Computed values

r²SCAN run on CmFe2AsN in Cmcm, no. 63 finished: largest atom-resolved magnetic moment = 6.51 μB, volume magnetization μ_0M = 0.12 T, modulus of the electron spin polarization P(E_F) = 34 %, E(lowest non-FM order) − E(FM) = -119 meV per magnetic atom